Task: estimate the r2SCAN (on a learned potential's structures, which DFT didn't relax again where its forces were small, with any size correction from that potential's own relaxations) result for PaBiO$_4$ (space group I4$_1$/amd) (ion: O, by: vacancy, directions: 3).
Answer: migration barrier E$_m$ for 3D O diffusion by the vacancy mechanism 0.60 eV

Q: What does r2SCAN (on a learned potential's structures, which DFT didn't relax again where its forces were small, with any size correction from that potential's own relaxations) give for ZnSrO$_2$ (space group Pnma) (ion: O, by: vacancy, directions: 3)?
A: The migration barrier E$_m$ for 3D O diffusion by the vacancy mechanism is 1.35 eV.